* orthorhombic intermetallic PtAuZn₂ (space group Cmmm, No. 65): DFT (PBE) ρ 14.16 g cm⁻³, decomposition energy ΔEd (compound minus competing phases) 23 meV atom⁻¹, atomisation energy per atom 3.07 eV atom⁻¹, total DOS at the Fermi energy 0.28 per eV per atom
* cubic La₃InB (lanthanum indium boride) (space group Pm3̄m, No. 221): r²SCAN+rVV10 E_f -0.26 eV atom⁻¹